Simulation summary

Nb$_2$C (diniobium carbide) in #62 was studied in DFT (r2SCAN), where its magnetic moment equals 0.00 μB/atom. Within DFT (r2SCAN), RbLiCrO$_4$ in #159 is found to have a magnetic moment of 0.00 μB/atom. BaRuSi in #129 was studied in DFT (r2SCAN), where its magnetic moment equals 0.00 μB/atom. Within optB86b-vdW, NOF (nitrosyl fluoride) in #11 is found to have a magnetic moment of 0.00 μB/atom. Ra$_3$Y$_4$O$_9$ in #155 was studied in DFT (r2SCAN), where its magnetic moment equals 0.00 μB/atom. Rb$_2$CuBr$_5$ in #123 was studied in r²SCAN+rVV10, where its magnetic moment equals 0.00 μB/atom. Within DFT (r2SCAN), CaRhCu in #74 is found to have a magnetic moment of 0.00 μB/atom. Within hybrid DFT (HSE06), HgGaON in #29 is found to have a magnetic moment of 0.00 μB/atom.